Calculated properties

Calculations on WRe3Fe4P4 [Pmc21] with r2SCAN yield a theoretical density of 12.91 g/cc, an E_hull (compound itself excluded from the hull) of 44 meV per atom and a D(E_F) of 0.34 per eV per atom.